DFT results

formula, case, method, remark, quadrupole coupling C_Q of ⁷¹Ga [MHz], field-gradient asymmetry η
amorphous InGaZnO4 of low density (4.75 g/cm³), "Ga atom (neighbours O at 1.82, 1.84 and 1.89 Å; H at 1.64 Å; nearest metal In at 3.16 Å; 1.64 Å from the defect) at an O vacancy holding two H (charge 0; as two H on metals; the missing O was bonded to 2 In and 1 Ga; nearest metals Ga at 1.7 Å, In at 2.0 Å, In at 2.4 Å, Ga at 3.3 Å and Zn at 3.8 Å)", LAK on r2SCAN geometries, such values missed their lab check; a learned potential made the glass, 18.4, 0.53